First-principles data

compound  system  theory  remark  E_vac − E_VBM averaged over both surfaces [eV]  electron affinity E_vac − EC (avg. of both sides) [eV]  theoretical E_gap (counting any surface states) [eV]
slab model of the orthorhombic Pbcn HfO2 (100) surface (free-standing, 6 cation layers)  indexed on a 4.9 × 5.7 × 5.2 Å cell, with 1 H2O taken up on each face per 30 Å² cell  HSE06 on r2SCAN+rVV10 geometries  not checked against measurements; sensitive to the arrangement of H; the k-mesh can miss a band edge  7.92  1.98  5.94
free-standing (-101) slab of monoclinic (P21/c) Hf0.5Zr0.5O2 with 10 cation layers  Hf and Zr in alternate planes, bare  r2SCAN+rVV10  not checked against measurements; the k-mesh can miss a band edge  6.90  2.54  4.36